{"compound": "K2Cu", "space_group": "P6/mmm", "method": "LDA", "lowest optical phonon at the zone centre (negative if imaginary) [cm⁻¹]": -55.40}
{"compound": "ScInC3N6", "space_group": "Cm", "method": "PET-OMat-S (machine-learned potential)", "lowest optical phonon at the zone centre (negative if imaginary) [cm⁻¹]": 66.57}
{"compound": "Cu₆ZnO₈", "space_group": "Fm-3m, cubic", "method": "SevenNet-l3i5 (machine-learned potential)", "lowest optical phonon at the zone centre (negative if imaginary) [cm⁻¹]": 106.6}
{"compound": "Zn₈SSe₂Te₅", "space_group": "Pmm2, orthorhombic", "method": "Stillinger-Weber (force field)", "lowest optical phonon at the zone centre (negative if imaginary) [cm⁻¹]": 37.89}
{"compound": "ScCuO3", "space_group": "R-3c", "method": "PBEsol", "lowest optical phonon at the zone centre (negative if imaginary) [cm⁻¹]": -196.5}
{"compound": "BaRhO₆Br", "space_group": "P312, trigonal", "method": "HSE06", "lowest optical phonon at the zone centre (negative if imaginary) [cm⁻¹]": 93.85}
{"compound": "ordered Mo₃Sn₀.₅Ge₀.₅", "space_group": "P4/mmm, tetragonal", "method": "PET-MAD-S 1.6 (machine-learned potential)", "lowest optical phonon at the zone centre (negative if imaginary) [cm⁻¹]": 68.73}
{"compound": "LaAu₄Al₃", "space_group": "P4/mmm, tetragonal", "method": "HISS", "lowest optical phonon at the zone centre (negative if imaginary) [cm⁻¹]": 43.84}
{"compound": "ScGaMgO₄", "space_group": "R3m, rhombohedral", "method": "PBEsol", "lowest optical phonon at the zone centre (negative if imaginary) [cm⁻¹]": 119.4, "mean electronic relative permittivity": 3.984, "long-wavelength refractive index (mean over directions)": 1.996, "birefringence (extraordinary less ordinary index)": -0.079}
{"compound": "HfNbCSb", "space_group": "P-3m1, trigonal", "method": "PET-OMAD-S (machine-learned potential)", "lowest optical phonon at the zone centre (negative if imaginary) [cm⁻¹]": 67.78}
{"compound": "Cs₂UO₂Cl₄", "space_group": "C2/m, monoclinic", "system": "(010) in-plane biaxial strain of +4.5%", "method": "r2SCAN", "lowest optical phonon at the zone centre (negative if imaginary) [cm⁻¹]": 25.66, "mean electronic relative permittivity": 2.651, "long-wavelength refractive index (mean over directions)": 1.628, "lab value": "unstrained Cs2UO2Cl4 (C2/m): refractive index = 1.614 (at 589 nm, least principal value)"}
{"compound": "S", "space_group": "I4/mmm, tetragonal", "method": "optPBE-vdW", "lowest optical phonon at the zone centre (negative if imaginary) [cm⁻¹]": 185.0}
{"compound": "Ta5VPd2", "space_group": "P-4m2", "method": "MACE-MPA-0 (machine-learned potential)", "lowest optical phonon at the zone centre (negative if imaginary) [cm⁻¹]": 77.43}
{"compound": "V₆CuCo", "space_group": "Pm-3, cubic", "method": "SevenNet-l3i5 (machine-learned potential)", "lowest optical phonon at the zone centre (negative if imaginary) [cm⁻¹]": 152.1}
{"compound": "Au₃I₂ClBr₆", "space_group": "C2/m, monoclinic", "method": "PBEsol", "lowest optical phonon at the zone centre (negative if imaginary) [cm⁻¹]": 20.75}
{"compound": "LaAu₃Al₂", "space_group": "P6/mmm, hexagonal", "method": "vdW-DF-cx", "lowest optical phonon at the zone centre (negative if imaginary) [cm⁻¹]": -27.20}
{"compound": "TiCoCuZn", "space_group": "F-43m, cubic", "method": "GAM", "remark": "doubtful", "lowest optical phonon at the zone centre (negative if imaginary) [cm⁻¹]": 174.5}
{"compound": "Ba₂SrGaO", "space_group": "P4/mmm, tetragonal", "method": "MACE-MPA-0 (machine-learned potential)", "lowest optical phonon at the zone centre (negative if imaginary) [cm⁻¹]": 38.19}
{"compound": "Ir₇Ni", "space_group": "Fm-3m, cubic", "method": "PET-OMat-S (machine-learned potential)", "lowest optical phonon at the zone centre (negative if imaginary) [cm⁻¹]": 83.07}
{"compound": "C₄H₅N₃O₂", "space_group": "P1, triclinic", "system": "under 4.5 GPa", "method": "HSE06+D3(BJ)", "lowest optical phonon at the zone centre (negative if imaginary) [cm⁻¹]": 110.5}
{"compound": "Tl₄Bi₃Sb", "space_group": "I4/mmm, tetragonal", "method": "r2SCAN", "lowest optical phonon at the zone centre (negative if imaginary) [cm⁻¹]": -71.58}
{"compound": "CO₂", "space_group": "P4₂/mnm, tetragonal", "system": "under 1 GPa", "method": "vdW-DF3-opt1", "lowest optical phonon at the zone centre (negative if imaginary) [cm⁻¹]": 121.8}
{"compound": "Ir₅Al", "space_group": "P4/mmm, tetragonal", "method": "PET-OMat-S (machine-learned potential)", "lowest optical phonon at the zone centre (negative if imaginary) [cm⁻¹]": 71.88}
{"compound": "AgCd₅", "space_group": "P4/mmm, tetragonal", "method": "PET-OMAD-S (machine-learned potential)", "lowest optical phonon at the zone centre (negative if imaginary) [cm⁻¹]": 24.14}